{"compound": "amorphous InGaZnO4 of low density (5.53 g/cm³)", "system": "In atom (bonded to 5 O; 3.90 Å from the defect) at interstitial H (charge -1; as H on metal; nearest metals In at 1.9 Å, In at 2.0 Å, Zn at 2.2 Å, Ga at 3.2 Å and Zn at 3.3 Å)", "method": "DFT (r2SCAN)", "remark": "not checked against measurements; a learned potential made the glass; usually not the lowest form at this charge; without the cell's charged background, about 0.2 eV higher per unit of positive charge; with the core hole its sign may differ", "initial-state indium 1s core-electron binding energy minus its mean value in the film without defects [eV]": 0.09, "initial-state chemical shift of the In 1s XPS binding energy from the same atom's defect-free value [eV]": -0.10}